Calculated properties

LuLiRb2Cl6 in Fm-3m by r2SCANh -> net magnetization 0.00 μB per atom